Calculated properties

[DFT-HSE06] hafnon (HfO4Si), Si vacancy, charge -3, spin 1/2, about Cs symmetry, nucleus: Hf with 8 O at 2.05 to 2.26 Å, 2.05 Å from the atom with the most spin (remark: this charge is never the stable one; the isotropic part lacks core polarization): principal ¹⁷⁷Hf hyperfine value (smallest in size) = -3.94 MHz, principal ¹⁷⁷Hf hyperfine value (middle in size) = -11.4 MHz, principal ¹⁷⁷Hf hyperfine value (largest in size) = -11.7 MHz
[HISS] Si, substitutional Te dopant, net spin 1 μB at charge +1 and 0 μB at charge 0 (remark: from an extrapolated curve; such barriers missed their lab check, and real ones can be far lower): classical capture barrier from the configuration-coordinate curves (electron capture at charge +1) = 0.34 eV